## In in place of one Ti atom in the top plane of the Si/Ti-terminated C54-TiSi2(131) surface, axes a < b < c
rev-vdW-DF2 results
height of the indium atom over the uppermost atoms of the pristine surface: 0.66 angstrom
In displacement from the ideal lattice site: 0.73 angstrom
shortest d(In–Si): 2.86 angstrom
shortest d(In–Ti): 3.24 angstrom
AIM atomic charge q_In: 0.29 e
Δr_max (host atoms): 0.33 angstrom